{"compound": "MoRh3 on GaN(0001)", "method": "r²SCAN", "specific interfacial energy [J/m^2]": 1.38}